Computed values

Calculations on GaB3Sb2As2 [Cm] (+1% uniaxial strain along [010]) with DFT-r2SCAN (remark: doubtful: differences from other cells or methods may come from unequal k-meshes, smearings or other settings) yield a lowest optical phonon at the zone centre (negative if imaginary) of 41.40 cm⁻¹.